DFT results

We ran r2SCAN+rVV10 on amorphous 70.8SnO2·12.4Ga2O3·16.9ZnO (remark: a learned potential made the glass) and found that its Cahill-Pohl lower limit to the thermal conductivity at 300 K is 0.98 W m⁻¹ K⁻¹, its κ_min (Cahill-Pohl, high-T limit) is 1.1 W m⁻¹ K⁻¹, its longitudinal elastic wave speed is 5.27 km/s and its transverse speed of sound is 2.71 km/s.
We ran r2SCAN on amorphous W63Ti19Al18 (remark: a learned potential made the glass; some cells are partly ordered) and found that its harmonic lattice specific heat C_V at 100 K is 0.117 J/g·K, its harmonic lattice specific heat C_V at 150 K is 0.148 J/g·K, its harmonic lattice specific heat C_V at 200 K is 0.164 J/g·K, its harmonic lattice specific heat C_V at 250 K is 0.173 J/g·K, its harmonic lattice specific heat C_V at 300 K is 0.178 J/g·K and its harmonic lattice specific heat C_V at 400 K is 0.184 J/g·K.